First-principles data

We ran rev-vdW-DF2 on a layer of H atoms adsorbed on the (100) surface of NiAl terminated by Al (10.6 H atoms/nm²) (remark: this method missed its lab check on pure metals; the clean slab may be magnetic) and found that its mean adsorption energy per adsorbed H atom w.r.t. ½ H2 in the gas phase, negative if exothermic is -0.30 eV.